Computed values

## Si-Ge bond breaking by OH⁻(aq) in SiGe modeled as a SiF₃-GeH₃ cluster, 3 additional explicit water molecules, 1 M etchant, associative mechanism
ωB97M-V/C-PCM//B3LYP-D4 results
remark: this method missed its lab check; in ωB97M-V/SMD it lies below a neighboring minimum, so is no barrier from that side
Gibbs free energy change from the isolated reactants to the second transition state (involving 2 H transfers) at 25 °C: 9.3 kJ mol⁻¹
free energy ΔG at 25 °C of transition state 5 (transfer of hydrogen) relative to the free reactants: -59.2 kJ mol⁻¹

## the reaction CH2CHCHCH* → CHCHCHCH* + H* on Mo(110)
r2SCAN+rVV10//rev-vdW-DF2 results
remark: the same calculation in rev-vdW-DF2 missed its lab check
intrinsic activation energy of the surface step, from the adsorbed reactant: 0.33 eV

## gas-phase reaction RuO3 → RuO2 + O
a collision-limit estimate on ωB97M-V//PBE0-D3(BJ) with Lindemann falloff results
remark: not checked against measurements; unsure, as CCSD(T) disagrees; the products need a change of spin
log10(k_max / s⁻¹) at 300 °C in 100 Pa N₂, with k_max an upper bound on the rate constant: -21.3

## P42/mnm SnO₂ with [Mo_Sn] = 1.7×10²¹ cm⁻³ (6.25% of Sn sites), regularly spaced neutral dopants, constrained to the pristine r2SCAN cell, no SO coupling
HSE06 on r2SCAN geometries results
remark: not checked against measurements
mean energy of the majority-spin Mo d level in the conduction band (above the valence band edge): 4.26 eV
bottom of the majority-spin Mo d level in the conduction band (above the valence band edge): 4.16 eV
top of the majority-spin Mo d level in the conduction band (above the valence band edge): 4.35 eV
filling of the majority-spin Mo d level in the conduction band: 0.0 %
share on Mo of the majority-spin Mo d level in the conduction band: 60 %

## gaseous W(CO)2(NH3), name: amminedicarbonyltungsten
ωB97M-V//ωB97X-D3(BJ) results
spin multiplicity of the ground state: 3

## Pca2₁ HfO₂ with 6.25% B on cation sites, compensated by vacancies on 1.56% of O sites, unstressed, a single quasi-random Hf₃₀B₂O₆₃ supercell, uniform P reversal in which polar and spacer layers trade places
r2SCAN+rVV10 results
average anion displacement during polarization switching, measured against the cations: 0.442 Å
Z* of an anion averaged over its travel: -1.93 e

## unsupported 4-cation-layer ZrO₂ (111) slab cleaved from the monoclinic P21/c phase, nothing adsorbed on either face
one-shot HSE06 on r2SCAN+rVV10 orbitals and geometries results
remark: not checked against measurements; the k-mesh can miss a band edge
electron affinity from the bulk CBM, averaged over both surfaces: 2.65 eV

## 3C-silicon carbide, silver atom occupying a silicon lattice site
HSE06 results
remark: less sure for a partly filled d or f shell
(+1/0) donor level above the valence band: 0.39 eV
(+1/0) donor level below the conduction band: 1.84 eV
(0/−1) acceptor level above the valence band: 1.58 eV
(0/−1) acceptor level below the conduction band: 0.64 eV